Simulation summary

Calculations on a TiN(001)/a-HfO2/TiN(001) MIM stack with an additional O areal density of 5.2 nm⁻² (interface 2) with DFT (PBEsol) (remark: one small model of the interface; the same calculation in HSE06 failed its lab check) yield a ΦBn = EC(oxide) − EF(metal) of 2.30 eV. Calculations on a TiN(001)/a-ZrO2/TiN(001) stack (interface 2) with LAK (remark: one small model of the interface; the same calculation in HSE06 failed its lab check) yield a ΦBn = EC(oxide) − EF(metal) of 0.59 eV.